Computed values

With optB86b-vdW on r²SCAN geometries, we obtain for solute Pt atoms in Si$_2$Zr [Cmcm] (chemical-potential range limited by precipitation of the pure elements or by vacancies forming spontaneously, without other compounds as competing phases) (remark: the same calculation in r2SCAN missed its lab check; this route is in doubt) an equilibrium activation energy of diffusion by Zr vacancies, from its most stable site (Zr-rich) of 11.21 eV and an equilibrium activation energy of diffusion by Zr vacancies, from its most stable site (Si-rich) of 6.18 eV.